Q: What does GGA-PBEsol give for S at the symmetric tilt GB in hcp Ru with boundary plane (10-13) and tilt axis [1-210] (1.5 solute atoms per nm²) (remark: the same calculation in r2SCAN missed its lab check)?
A: The most negative segregation energy among the sites, from the most stable site in bulk Ru (negative = attractive) is -1.35 eV.